Computed values

near-interfacial V_O defect with one H atom added, a-SiO2 on a-InGaZnO4, model #2, 3.2 Å from interface 1 on the amorphous InGaZnO4 side by TASK (remark: one site in one model; one charge is only metastable; the glass itself may hold the carrier; the passivant doesn't stay bonded at the defect; includes a wider rearrangement of the stack; an unsure charge correction; the same calculation in HSE06 missed its lab check) -> +3/+2 trap level above the valence band edge of amorphous InGaZnO4 3.29 eV
an O vacancy near the interface of amorphous Al2O3 on amorphous InGaZnO4, 2.5 Å into the amorphous InGaZnO4 from interface 2, at a site bonded to 1 Ga + 2 In + 1 Zn by HISS (remark: one site in one model; a metastable level in HSE06; a nearby site is lower; a lower state of another sort isn't counted; not converged with the cell's size; the same calculation in HSE06 missed its lab check) -> +1/0 trap level above the valence band edge of amorphous InGaZnO4 1.56 eV